{"compound": "Bi1 Se1 Te1 Tl1", "space_group": "R3m", "method": "GGA-PBE", "calculated energy band gap [eV]": 0.23}